## Ti2Pd on SiGe(110)
r²SCAN with HSE06 band edges results
remark: this method failed its lab check
electron barrier: 0.61 eV
hole barrier: 0.43 eV

## Nb3Ir on InAlAs2(001)
r²SCAN with HSE06 band edges results
remark: this method failed its lab check
electron barrier: 0.51 eV
hole barrier: 0.85 eV

## tetragonal Zr3Te(110)/cubic SrF2(110) interface
r²SCAN+rVV10 with HSE06 band edges results
remark: this method failed a lab check: a barrier's change between two metals on one substrate
electron barrier: 1.95 eV
hole barrier: 7.12 eV

## Td-MoTe2/monolayer MoSe2
r²SCAN+rVV10 with HSE06 band edges results
remark: this method failed a lab check: a barrier's change between two contacts, against spectra
electron barrier: 0.959 eV
hole barrier: 0.846 eV

## I4/mcm Co2B(101) on P4mm PbTiO3(100)
r²SCAN+rVV10 with HSE06 band edges results
remark: this method failed a lab check: a barrier's change between two metals on one substrate
electron barrier: 0.93 eV
hole barrier: 1.93 eV

## cubic Al(100)/rhombohedral KNdS2(10-14) interface
r²SCAN+rVV10 with HSE06 band edges results
remark: this method failed a lab check: a barrier's change between two metals on one substrate; 4f levels left out
electron barrier: 0.87 eV
hole barrier: 2.20 eV

## hexagonal Hf5Ge3(10-10)/monoclinic Ca3WO6(010) interface
r²SCAN+rVV10 with HSE06 band edges results
remark: this method failed a lab check: a barrier's change between two metals on one substrate
electron barrier: 0.20 eV
hole barrier: 4.42 eV

## cubic ScRh3(111)/monoclinic ZnSiO3(100) interface
r²SCAN+rVV10 with HSE06 band edges results
remark: this method failed a lab check: a barrier's change between two metals on one substrate
electron barrier: 1.18 eV
hole barrier: 4.37 eV

## O in an interstitial site at the interface between NiSi(101) and the Si(111) substrate, 2D concentration of 1.95×10¹⁴ atoms per cm²
r²SCAN results
remark: another sort of site lies lower; an idealized interface; this method failed its lab check
electron barrier: 0.38 eV
hole barrier: 0.40 eV

## In(101)/monolayer TiS3
r²SCAN+rVV10 with HSE06 band edges results
remark: this method failed a lab check: a barrier's change between two contacts, against spectra
electron barrier: 0.186 eV
hole barrier: 0.929 eV

## Zr2Si contact to SiGe(001)
r²SCAN with HSE06 band edges results
electron barrier: 0.50 eV
hole barrier: 0.54 eV

## HfOs on GaN(0001)
r²SCAN with HSE06 band edges results
remark: this method failed its lab check
electron barrier: 0.67 eV
hole barrier: 2.49 eV

## CuZn(110)–LaAlO3(10−10) (rhombohedral perovskite type) interface
r²SCAN+rVV10 with HSE06 band edges results
electron barrier: 1.69 eV

## VZn3 contact to GaN(10-10)
r²SCAN with HSE06 band edges results
remark: this method failed its lab check
electron barrier: 1.27 eV
hole barrier: 1.88 eV

## amorphous Zr0.9Sc0.1O1.95 on 4H-SiC
r²SCAN with hybrid band edges results
remark: a learned potential made the glass; this method failed a lab check: barrier for electrons
electron barrier: 0.359 eV

## Pd(111)–Si2N2O(010) (sinoite type) interface
r²SCAN+rVV10 with HSE06 band edges results
electron barrier: 4.57 eV

## Ir(110)/monolayer PtS2
r²SCAN+rVV10 with HSE06 band edges results
remark: this method failed a lab check: a barrier's change between two contacts, against spectra
electron barrier: 1.252 eV
hole barrier: 1.398 eV

## VIr on Cd2SeTe(001)
r²SCAN with HSE06 band edges results
remark: this method failed its lab check
electron barrier: 0.34 eV
hole barrier: 0.76 eV

## Au(111) on Sr-ended SrZrO3(010) (orthorhombic perovskite structure)
r²SCAN+rVV10 with HSE06 band edges results
electron barrier: 3.19 eV

## graphite/monolayer MoSi2N4
r²SCAN+rVV10 with HSE06 band edges results
remark: this method failed a lab check: a barrier's change between two contacts, against spectra
electron barrier: 0.953 eV
hole barrier: 1.424 eV

## R-3c Zr3O(10-11) on I-42d CaGeN2(001)
r²SCAN+rVV10 with HSE06 band edges results
remark: this method failed a lab check: a barrier's change between two metals on one substrate
electron barrier: 1.13 eV
hole barrier: 2.88 eV

## TiP contact to H-terminated diamond(111)
r²SCAN with HSE06 band edges results
remark: this method failed its lab check
electron barrier: 4.81 eV
hole barrier: 0.49 eV

## TiCu2Al contact to AlN(000-1)
r²SCAN with HSE06 band edges results
remark: this method failed its lab check
electron barrier: 3.03 eV
hole barrier: 2.57 eV

## C49-TiSi2 contact to InAlP2(001)
r²SCAN with HSE06 band edges results
remark: this method failed a lab check: a barrier's change between two contacts on one III–V crystal; this method failed a lab check: a barrier's change between two nitrides or other such compounds on Si or Ge
electron barrier: 1.27 eV
hole barrier: 0.96 eV

## VIr contact to O-terminated diamond(110)
r²SCAN with HSE06 band edges results
remark: this method failed its lab check
electron barrier: 3.16 eV
hole barrier: 2.14 eV

## Ru contact to InGaAs2(110)
r²SCAN with HSE06 band edges results
remark: this method failed a lab check: a barrier's change between two contacts on one III–V crystal; this method failed a lab check: a barrier's change between two nitrides or other such compounds on Si or Ge
electron barrier: -0.44 eV
hole barrier: 0.96 eV

## I4/mcm Co2B(101) on Pnma Sb2Se3(100)
r²SCAN+rVV10 with HSE06 band edges results
remark: this method failed a lab check: a barrier's change between two metals on one substrate
electron barrier: 0.28 eV
hole barrier: 1.06 eV

## tetragonal Zr5Te4(100)/orthorhombic GeSe(001) interface
r²SCAN+rVV10 with HSE06 band edges results
remark: this method failed a lab check: a barrier's change between two metals on one substrate
electron barrier: 0.53 eV
hole barrier: 0.80 eV

## P6/mmm La10Si8O3(10-10) on R-3m Sr3P2O8(0001)
r²SCAN+rVV10 with HSE06 band edges results
remark: this method failed a lab check: a barrier's change between two metals on one substrate
electron barrier: 2.63 eV
hole barrier: 4.91 eV

## cubic Nb3Sn(110)/trigonal Te(10-10) interface
r²SCAN+rVV10 with HSE06 band edges results
remark: this method failed a lab check: a barrier's change between two metals on one substrate
electron barrier: 0.27 eV
hole barrier: 0.14 eV

## tetragonal Ti5Si4(100)/orthorhombic SrY2O4(100) interface
r²SCAN+rVV10 with HSE06 band edges results
remark: this method failed a lab check: a barrier's change between two metals on one substrate
electron barrier: 1.30 eV
hole barrier: 4.00 eV

## cubic LaRu2(111)/rhombohedral TeO3(01-12) interface
r²SCAN+rVV10 with HSE06 band edges results
remark: this method failed a lab check: a barrier's change between two metals on one substrate
electron barrier: -0.19 eV
hole barrier: 3.33 eV